First-principles data

HSE predicts that KAlSbH [R3m, #160] has a calculated bandgap of 2.38 eV.
GGA-PBEsol gives CrW2 [C2/m] a wavenumber of the lowest-lying optical phonon at the Brillouin zone centre (negative if imaginary) of 122.1 cm-1.
r²SCAN gives diplatinum silicide [Immm, #71] (fixed Cu2Si cell) a wavenumber of the lowest-lying optical phonon at the Brillouin zone centre (negative if imaginary) of 119.8 cm-1.
rVV10 predicts that L12 CrPd3 [Pm-3m] (remark: not the ground state) has a mean density of states in a window of roughly ±0.2 eV centred on EF of 1.446 states/eV per atom, a ⟨vF⟩ of 2.371 10⁵ m/s, a spin polarization near the Fermi level of 54.57 % and a largest atomic spin magnetic moment of 2.937 Bohr magnetons.
PBEsol+DMFT gives Mg2Mn2SeTe3 [P-4m2] (on the lattice of Mg2Zn2SeTe3) a largest lasting magnetic moment of any d shell in the paramagnetic regime of 4.809 Bohr magnetons and a largest equal-time local magnetic moment of any d shell of 4.829 Bohr magnetons.
GGA-PBEsol predicts that Li3AgCl4 [I-42m, #121] (remark: without LO-TO splitting) has a top zone-centre optical mode of 374 cm-1.
vdW-DF3-opt1 predicts that H5NI2 [Imm2, #44] has a harmonic mean of the directional hole effective masses of 1.086 mₑ, a G_Hill of 4.64 GPa, a polycrystalline Young's modulus (Hill) of 12.43 GPa and a Poisson's ratio from the Hill-averaged bulk and shear moduli of 0.339.
GGA-PBEsol gives trinickel silicide [Pm-3m, #221] (-1% uniaxial strain parallel to [110]) a mean density of states in a window of roughly ±0.2 eV centred on EF of 0.548 states/eV per atom, a ⟨vF⟩ of 1.521 10⁵ m/s, an energy difference ΔE with respect to the unstrained lattice of 1.065 meV/atom and an applied uniaxial stress (σ > 0 for tension) of -3.398 GPa.
r²SCAN gives CsRbIn2I6 [Cm] (on the lattice of CsRbIn2Br6) a wavenumber of the lowest-lying optical phonon at the Brillouin zone centre (negative if imaginary) of 22.76 cm-1, a direction-averaged optical dielectric constant of 3.974 and a long-wavelength refractive index n∞ averaged over polarisation directions of 1.994.
r²SCAN gives BaHfP2O8 [P-3m1] an atomic volume of 15.0 A^3/atom.
r²SCAN gives calcium fluorotitanate [Fm-3m, #225] (-1% uniaxial strain parallel to [110]) (remark: without LO-TO splitting) a top zone-centre optical mode of 656 cm-1.
r²SCAN+SOC gives ordered TiNb0.5Ta1.5N3 [R3, #146] an atomic volume of 10.5 A^3/atom.
HSE gives gallium monophosphide [P4_2/mnm, #136] a calculated minimum direct energy gap of 2.121 eV. In experiments on GaP (sphalerite, F-43m), the smallest direct gap is 2.9 eV.
r²SCAN+D3(BJ) gives RhPdCuAl [F-43m] (+3% biaxial strain in the (111) plane) a mean density of states in a window of roughly ±0.2 eV centred on EF of 0.253 states/eV per atom, a ⟨vF⟩ of 6.787 10⁵ m/s, an energy difference ΔE with respect to the unstrained lattice of 27.12 meV/atom and a mean in-plane normal stress in the tension-positive convention of 10.58 GPa.
LDA gives HfP2 [P4/nmm] a mean density of states in a window of roughly ±0.2 eV centred on EF of 0.314 states/eV per atom.
HSE gives ScAgSiSn [Pmmm, #47] a ΔHf of -0.26 eV atom⁻¹.